DFT results

| compound | symmetry | case | method | remark | result |
|---|---|---|---|---|---|
| tetragonal Ge5Si7 | #115 | Ge(i)^×, 48-atom cell, Ge-rich | DFT (LDA) | doubtful: it includes the strain energy of another functional's geometry | formation energy E_f 3.32 eV |
| Ti5In4 | I4/mmm | (110) surface, 14.3 Å film | DFT (LDA) | doubtful: it includes the strain energy of another functional's geometry | surface formation energy 1.88 J/m2 |
| hexagonal Pd5AgSn3(11-20) slab | #193 | 7.9 Å film | HSE12s | - | computed band-gap energy 0.00 eV |
| monoclinic Ge5Si(100) slab | #12 | 11.9 Å film, hydrogen-capped | DFT-HSE06 | - | computed band-gap energy 1.50 eV |
| monoclinic UCo3 | #12 | Ni(Co) (site 1 of 3), 1 in 27 | rVV10 | doubtful: it includes the strain energy of another functional's geometry | ΔE_sub -0.05 eV |
| monoclinic Cs2Cd2SPo2(010) slab | #12 | 4.7 Å film | BLYP | doubtful: it includes the strain energy of another functional's geometry | surface formation energy 0.21 J/m2 |
| monoclinic RhPt2Cu2Ni3 | #12 | - | r²SCAN+rVV10 | - | near-Fermi-level density of states (DOS, window half-width ≈ 0.4 eV) 1.237 states/eV per atom; ΔE_mix vs. I4/mmm RhPt2Cu5 and I4/mmm RhPt2Ni5 27.72 meV per atom |
| tetragonal In10Sn4Bi | #87 | - | DFT-PBEsol | - | E_f 0.07 eV per atom |
| cubic Nb3Se | #223 | - | PET-OMAD-S (machine-learned potential) | - | average volume per atom 16.6 A^3/atom |
| MnP-type NiGe(110) slab | - | 8.7 Å film | DFT-r2SCAN | doubtful: it includes the strain energy of another functional's geometry | surface formation energy 1.70 J/m2 |
| Mg2ZnN2 | I4/mmm | (100) surface, 9.4 Å film | GAM | - | computed band-gap energy 0.00 eV |
| rhombohedral Nb2Cr3Mo | #166 | - | OFR2 | - | computed band-gap energy 0.00 eV |
| NbRhPtCu | I-4m2 | Pd substituting for Rh, 1 in 8 | DFT-HSE06 | - | ΔE_sub 0.26 eV |
| monoclinic WMo2S5Te | #8 | nanosheet, 2 layers | vdW-DF-cx | - | directional harmonic mean hole mass ⟨1/mh*⟩⁻¹ 1.489 m_0 |
| ZnMoO4 | P2/c | Mn substituting for Mo, 1 in 4 | DFT-HSE06 | - | ΔE_sub 5.31 eV |
| In3Al2PN3As | Pm | - | PET-OMAD-S (machine-learned potential) | doubtful: the cells may differ in a second way, such as a distortion that only some of them made, so their differences needn't come from the stated change | average volume per atom 18.0 A^3/atom |
| orthorhombic Ca2Zn2S3O | #25 | - | HSE06@PBE | - | computed band-gap energy 2.69 eV |
| tetragonal Co2Pt2Ni4Si3Ge | #107 | - | DFT-r2SCAN | - | E_f -0.41 eV per atom |
| monoclinic BaCoS2O8 | #12 | V(O)^× (site 3 of 3), 36-atom cell, from the pure elements | DFT-PBEsol | - | formation energy E_f 2.99 eV |
| rhombohedral Mg2IrAl3 | #166 | Mg(Al)^×, 24-atom cell, from the pure elements | DFT-HSE06 | doubtful: it includes the strain energy of another functional's geometry | formation energy E_f 0.48 eV |
| monoclinic CaPtSi(010) slab | #14 | 8.6 Å film | DFT-r2SCAN | - | surface formation energy 1.14 J/m2 |
| tetragonal Sr4PtAg | #123 | - | DFT (LDA) | - | near-Fermi-level density of states (DOS, window half-width ≈ 0.4 eV) 0.552 states/eV per atom |
| AgMnBr3 | C2/m | neutral Mn-on-Ag antisite, 30-atom cell | DFT-PBEsol | - | average outward relaxation of the first-neighbor shell around the defect -0.110 Å; largest displacement of a host atom 0.574 Å |
| MnIr11Sn12 | P-31m | - | DFT-HSE06 | - | near-Fermi-level density of states (DOS, window half-width ≈ 0.4 eV) 0.335 states/eV per atom; spin polarization P close to the Fermi level -5.19 %; largest local spin magnetic moment μ_spin 4.327 μ_B |
| tetragonal Be12Ti | #139 | Sc(Ti), 1 in 4 | DFT-r2SCAN | - | lattice constant a 7.370 Å; cell length c 4.155 Å; mean distance between the dopant and its 20 nearest neighbours 2.716 Å; volumetric strain based on volume per atom 1.339 % |
| In3Al5N8 | Cm | Pb substituting for Al (site 4 of 5), 1 in 10 | DFT-HSE06 | doubtful | net μ_spin per cell 0.500 μ_B; largest local spin magnetic moment μ_spin 0.123 μ_B |
| rhombohedral LiReO3(11-20) slab | #161 | 5.1 Å film | DFT-PBEsol | - | near-Fermi-level density of states (DOS, window half-width ≈ 0.2 eV) 0.353 states/eV per atom |
| ScOCl | - | Te(Cl) in a sheet, 1 in 8 | DFT-PBEsol | - | ΔE_sub 3.48 eV |
| monoclinic Cd4HgS2Se3 | #8 | - | DFT-r2SCAN | - | CBM effective mass 0.09 m_0 |
| tetragonal Cr5Ir | #123 | V(Cr)^× (13-fold site), 24-atom cell, Cr-rich | SCAN+rVV10 | doubtful: it includes the strain energy of another functional's geometry | formation energy E_f 1.13 eV |
| monoclinic Pb2O3(001) slab | #14 | 10.8 Å film | DFT-HSE06 | - | computed smallest direct gap 2.290 eV |
| monoclinic Y3Cu4Si2Ge2 | #8 | - | SevenNet-0 (machine-learned potential) | - | K0 106 GPa |